am-InGaZnO<sub>4</sub> with a surface OH concentration of 6.9 per nm², Sn atom (bonded to 4 N, and to O of the surface) of intact adsorbed Sn(NMe2)4, adsorbate coverage of 0.86 per nm² by r2SCAN ΔSCF on r2SCAN+rVV10 geometries (remark: its lab check passed, but had no case like this; one small patch, and a learned potential made the glass; the surface is metastable, as it has a lower form; its calibration, in a metal, may not carry over; at best metastable, as a reacted form is lower) -> Sn 3d5/2 binding energy (referenced to the vacuum level of the adsorbate-free surface, calibrated to one measured line) 491.83 eV
bare Mo(110), Sn atom (bonded to 4 N, and to 2 Mo of the surface) of intact adsorbed Sn(NMe2)4, coverage 0.89 per nm² by PBEsol ΔSCF on r2SCAN+rVV10 geometries (remark: its lab check passed, but had no case like this; its calibration, in a metal, may not carry over; at best metastable, as a reacted form is lower) -> Sn 3d5/2 core-level binding energy (CLBE, Fermi-level reference, aligned to one measured peak) 485.38 eV